Calculated properties

aluminum nitride (AlN), interstitial indium diffusion, wurtzite, charge state +1 / CCSD(T) embedded in RPA+ (remark: r2SCAN's barrier changed by +0.47 eV from the smaller supercell to the larger, so it may not be converged in the cell's size; r2SCAN's value in the smaller cell, where this and the later corrections are taken, differs from the larger cell's by 0.49 eV; this method missed its lab check) / migration barrier in the (0 0 1) plane: 0.48 eV
silicon nitride (Si3N4), interstitial magnesium diffusion, β-phase, charge state +2 / RPA+ on r2SCAN's orbitals (remark: this method missed its lab check) / [0 0 1] migration barrier: 0.10 eV
CdTe, Br migration by the interstitial mechanism, zinc-blende, charge -1 / RPA+ on r2SCAN's orbitals (remark: this method missed its lab check) / energy barrier for migration in three dimensions: 0.75 eV
tetragonal germanium dioxide (GeO2) (P4_2/mnm, tetragonal), interstitial manganese diffusion, rutile, charge state +1, unpaired electrons: 4 / HSE06 (remark: At the lowest form or the saddle a carrier is only weakly bound, and spreads over much of the supercell) / [0 0 1] migration barrier: 0.89 eV
carbon (C), interstitial beryllium diffusion, diamond-cubic, charge state +2 / RPA+ on r2SCAN's orbitals / energy barrier for migration in three dimensions: 1.40 eV
cubic zinc telluride (ZnTe) (F-43m, cubic), interstitial indium diffusion, zinc-blende, charge state +1 / r2SCAN (remark: The lowest form's or the saddle's largest moves, in the smaller cell and then in HSE06, add up to over 0.8 Å, so HSE06's value is less sure) / 3D migration energy barrier E_m: 0.89 eV
germanium (Ge), interstitial zinc diffusion, diamond-cubic, charge state 0 / RPA+ on HSE06's orbitals (remark: At the lowest form or the saddle a carrier is only weakly bound, and spreads over much of the supercell; HSE06's gap at that k-point is only 0.39 eV in one structure, and the RPA is unsure at small gaps; The program warned of gap_may_close) / energy barrier for migration in three dimensions: 0.75 eV
gallium oxide (Ga2O3), interstitial bromine diffusion, β-phase, charge state +1 / r2SCAN (remark: this method missed its lab check) / [0 1 0] migration barrier: 0.15 eV